{"compound": "monoclinic RhCu2Al6", "space_group": "No. 12", "system": "at p = 5 GPa", "method": "PBE", "average volume per atom [Å3/atom]": 15.9}
{"compound": "monoclinic MgCdZn2O4", "space_group": "No. 6", "method": "r2SCAN", "lattice parameter a [Å]": 5.349, "b lattice parameter [Å]": 3.315, "cell length c [Å]": 5.821, "density ρ [g/cm3]": 5.332, "average nearest-neighbour interatomic distance [Å]": 1.993, "β angle of the conventional unit cell [degrees]": 90.24}
{"compound": "rhombohedral NaLiTa2O6", "space_group": "No. 146", "method": "TPSS", "calculated smallest valence-to-conduction band gap at the same k-point [eV]": 3.530}
{"compound": "rhombohedral Cd3Ga2O6", "space_group": "No. 160", "method": "MACE-MPA-0 (machine-learned potential)", "enthalpy of formation [eV/atom]": -1.43}